Calculated properties

At the HSE06@PBE level, Ge₂N₂O (space group Cmc2₁, No. 36) (uniaxial strain ε = +1.2% along [001]) shows a computed Eg of 3.92 eV. At the PET-OMAD-S (machine-learned potential) level, WCoSi (space group Amm2, No. 38) (uniaxial strain ε = +0.8% along [010]) shows a mean atomic volume of 12.1 A^3/atom.